Calculated properties

trigonal KScS₂ (P3̄m1) by WC -> reciprocal of the direction-averaged inverse hole effective mass 0.482 mₑ
tetragonal ordered AuBr₀.₅I₀.₅ (P4₂cm) by MS-B86bl -> reciprocal of the direction-averaged inverse hole effective mass 0.591 mₑ
hexagonal ScAuO₂ (P6₃/mmc) by AM05 -> reciprocal of the direction-averaged inverse hole effective mass 0.627 mₑ
CsLuRuH6 (F-43m) by PBEsol+SOC -> reciprocal of the direction-averaged inverse hole effective mass 3.625 mₑ